Calculated properties

Q: What does Stillinger-Weber (force field) give for CdZn2HgSTe3 in Amm2?
A: The arithmetic mean of the Voigt and Reuss shear moduli is 21.78 GPa, the Hill-averaged Young's modulus is 57.95 GPa, the largest normal-mode wavenumber at the simulation cell's Brillouin-zone center is 399.0 1/cm, the formation energy referenced to the Amm2 phases of CdHg3STe3 and CdZn3STe3 is 8.203 meV per atom, the ν (Hill average) is 0.330 and the polycrystalline longitudinal sound velocity is 3.708 km s⁻¹.

Task: estimate the PET-OMAD-S (machine-learned potential) result for the Cu-Pd-Sn compound Cu5PdSn2 in I4/mmm.
Answer: arithmetic mean of the Voigt and Reuss shear moduli 34.72 GPa, Hill-averaged Young's modulus 95.43 GPa, largest normal-mode wavenumber at the simulation cell's Brillouin-zone center 224.2 1/cm, formation energy referenced to the Pm-3m phases of Pd3Sn and Cu3Sn -7.875 meV per atom, ν (Hill average) 0.374 and polycrystalline longitudinal sound velocity 4.225 km s⁻¹

Q: What does PBEsol give for Ga2Al5P4Sb3 in R3m?
A: The arithmetic mean of the Voigt and Reuss shear moduli is 35.65 GPa, the Hill-averaged Young's modulus is 90.82 GPa, the elastic constant C11 is 118.2 GPa, the elastic constant C12 is 43.95 GPa, the elastic constant C13 is 35.28 GPa and the elastic constant C33 is 137.1 GPa.

Task: estimate the SevenNet-l3i5 (machine-learned potential) result for the Ti-Nb-Rh compound TiNb2Rh3 in P4/mmm.
Answer: arithmetic mean of the Voigt and Reuss shear moduli 38.50 GPa, Hill-averaged Young's modulus 109.2 GPa, elastic constant C11 249.1 GPa, elastic constant C12 192.8 GPa, elastic constant C13 213.9 GPa and elastic constant C33 280.6 GPa

Q: What does PET-OMat-S+D3(BJ) (machine-learned potential) give for ordered Cd0.6Hg0.4Te in Imm2?
A: The arithmetic mean of the Voigt and Reuss shear moduli is 10.88 GPa, the Hill-averaged Young's modulus is 29.84 GPa, the ν (Hill average) is 0.371, the polycrystalline longitudinal sound velocity is 2.851 km s⁻¹, the S-wave velocity of the polycrystalline material is 1.289 km s⁻¹ and the elastic Debye temperature θD is 132.4 K.

Q: What does PET-MAD-S 1.6 (machine-learned potential) give for ordered Sn0.25Ge1.75C in C2 (remark: doubtful: the cell is unstable against strain in DFT)?
A: The arithmetic mean of the Voigt and Reuss shear moduli is 63.82 GPa, the Hill-averaged Young's modulus is 162.4 GPa, the ν (Hill average) is 0.272, the polycrystalline longitudinal sound velocity is 5.846 km s⁻¹, the S-wave velocity of the polycrystalline material is 3.271 km s⁻¹ and the elastic Debye temperature θD is 433.2 K.

Task: estimate the PET-OMAD-S (machine-learned potential) result for Cd2HgZnSe4 (cadmium mercury zinc selenide) in P-4m2.
Answer: arithmetic mean of the Voigt and Reuss shear moduli 17.14 GPa, Hill-averaged Young's modulus 46.44 GPa, elastic constant C11 80.61 GPa, elastic constant C12 31.00 GPa, elastic constant C13 47.28 GPa and elastic constant C33 68.14 GPa

Q: What does PBEsol give for Mg2SnTe3 (magnesium tin telluride) in Immm?
A: The arithmetic mean of the Voigt and Reuss shear moduli is 27.07 GPa, the Hill-averaged Young's modulus is 68.51 GPa, the ν (Hill average) is 0.266, the polycrystalline longitudinal sound velocity is 3.935 km s⁻¹, the S-wave velocity of the polycrystalline material is 2.224 km s⁻¹ and the elastic Debye temperature θD is 243.0 K.

Q: What does PBEsol give for SnSi3Ge2N8 in Pm?
A: The arithmetic mean of the Voigt and Reuss shear moduli is 76.90 GPa, the Hill-averaged Young's modulus is 197.8 GPa, the largest normal-mode wavenumber at the simulation cell's Brillouin-zone center is 989.2 1/cm, the formation energy referenced to the Pm phases of SnSi5N8 and SnGe5N8 is 14.61 meV per atom, the ν (Hill average) is 0.286 and the Vickers hardness (empirical model) is 11.61 GPa.

Q: What does PET-MAD-S 1.6 (machine-learned potential) give for InAl2PSb2 in P3m1?
A: The arithmetic mean of the Voigt and Reuss shear moduli is 27.05 GPa, the Hill-averaged Young's modulus is 69.75 GPa, the elastic constant C11 is 90.44 GPa, the elastic constant C12 is 36.19 GPa, the elastic constant C13 is 32.68 GPa and the elastic constant C33 is 113.7 GPa.

Task: estimate the SevenNet-0+D3(BJ) (machine-learned potential) result for MgCdSeTe in Cc.
Answer: arithmetic mean of the Voigt and Reuss shear moduli 11.52 GPa, Hill-averaged Young's modulus 31.76 GPa, ν (Hill average) 0.379, polycrystalline longitudinal sound velocity 3.532 km s⁻¹, S-wave velocity of the polycrystalline material 1.560 km s⁻¹ and elastic Debye temperature θD 168.5 K

Q: What does PET-OMat-S (machine-learned potential) give for BaPt2P4 (barium platinum phosphide) in Immm?
A: The arithmetic mean of the Voigt and Reuss shear moduli is 42.97 GPa, the Hill-averaged Young's modulus is 112.4 GPa, the ν (Hill average) is 0.307, the polycrystalline longitudinal sound velocity is 4.505 km s⁻¹, the S-wave velocity of the polycrystalline material is 2.375 km s⁻¹ and the elastic Debye temperature θD is 289.9 K.

Q: What does MACE-MPA-0 (machine-learned potential) give for ScHfSnN (scandium hafnium tin nitride) in P63mc?
A: The arithmetic mean of the Voigt and Reuss shear moduli is 72.39 GPa, the Hill-averaged Young's modulus is 183.4 GPa, the elastic constant C11 is 225.3 GPa, the elastic constant C12 is 92.54 GPa, the elastic constant C13 is 83.51 GPa and the elastic constant C33 is 210.7 GPa.

Q: What does PBEsol give for Ga2Ge2O7 in Fd-3m?
A: The arithmetic mean of the Voigt and Reuss shear moduli is 64.06 GPa, the Hill-averaged Young's modulus is 175.1 GPa, the elastic constant C11 is 461.2 GPa, the elastic constant C12 is 98.08 GPa, the elastic constant C44 is 26.16 GPa and the largest normal-mode wavenumber at the simulation cell's Brillouin-zone center is 862.5 1/cm.

Task: estimate the rigid-ion Morse (force field) result for Ba2SrNiO4 (barium strontium nickel oxide) in C2/c (remark: doubtful: it relaxed to a cell whose proportions differ from the given one's by over 8%).
Answer: arithmetic mean of the Voigt and Reuss shear moduli 29.23 GPa, Hill-averaged Young's modulus 75.79 GPa, largest normal-mode wavenumber at the simulation cell's Brillouin-zone center 648.0 1/cm, formation energy referenced to the R-3c phases of Ba3NiO4 and Sr3NiO4 11.05 meV per atom, ν (Hill average) 0.296 and polycrystalline longitudinal sound velocity 4.247 km s⁻¹

Q: What does PBEsol give for In2GaN2As in P3m1?
A: The arithmetic mean of the Voigt and Reuss shear moduli is 31.71 GPa, the Hill-averaged Young's modulus is 85.95 GPa, the elastic constant C11 is 144.4 GPa, the elastic constant C12 is 76.13 GPa, the elastic constant C13 is 68.26 GPa and the elastic constant C33 is 180.6 GPa.